Within r²SCAN, BAsO3 [Cc] is found to have a net moment of 0.00 μB/atom. Tl2BaSe2 [R-3m] was studied in r2SCAN+rVV10, where its net moment equals 0.00 μB/atom. KHgBi [P3m1] was studied in r2SCAN+rVV10, where its net moment equals 0.00 μB/atom. Within r²SCAN, PbLaBiO4 [I4mm] is found to have a net moment of 0.00 μB/atom. Within r²SCAN, Li2MgIrSi [R3m] is found to have a net moment of 0.00 μB/atom. Within r2SCAN+rVV10, Si2As2O7 [P321] is found to have a net moment of 0.00 μB/atom. AsPS3 [C2] was studied in r2SCAN+D4, where its net moment equals 0.00 μB/atom. Cs2AgP3O9 [R3] was studied in r2SCAN+rVV10, where its net moment equals 0.00 μB/atom. TbGaSb2 [C2221] was studied in r2SCAN+rVV10 (remark: 4f moments left out), where its net moment equals 0.00 μB/atom. Li4Be2P2S [I4/mmm] was studied in r²SCAN, where its net moment equals 0.00 μB/atom. B3AsSe3S3 [Pa-3] was studied in r²SCAN, where its net moment equals 0.00 μB/atom. Within HSE06+D3, β-Ag2HgI4 is found to have a net moment of 0.00 μB/atom. Within optB86b-vdW, TaMo2SbS6 [C2/m] is found to have a net moment of 0.00 μB/atom. Within r²SCAN, filled beta-cristobalite-type CsTaN2 is found to have a net moment of 0.00 μB/atom. Within r²SCAN, Ni2RuAl2 [I4/mmm] is found to have a net moment of 0.17 μB/atom. Bi7Ta3O18 [C2/m] was studied in r²SCAN, where its net moment equals 0.00 μB/atom. Within r2SCAN+rVV10, monoclinic AlNbO4 is found to have a net moment of 0.00 μB/atom. Zn2PI [I-42d] was studied in r²SCAN, where its net moment equals 0.00 μB/atom. K2UZrO6 [Fm-3m] was studied in LDA, where its net moment equals 0.00 μB/atom. MoTcAl2Si2 [P4mm] was studied in r²SCAN, where its net moment equals 0.00 μB/atom. BaUO4 [R-3m] was studied in r2SCAN+rVV10, where its net moment equals 0.00 μB/atom. Within r2SCAN+rVV10, TiCu4Sn [F-43m] is found to have a net moment of 0.31 μB/atom. LiLuTi2O6 [R3] was studied in HSE, where its net moment equals 0.00 μB/atom. Within r²SCAN, Ru2B3 [P6_3/mmc] is found to have a net moment of 0.00 μB/atom.